formula	space group	method	remark	mean atomic volume [A^3/atom]
orthorhombic CoFeNiV	Pmmm, no. 47	DFT (r2SCAN)	doubtful	11.3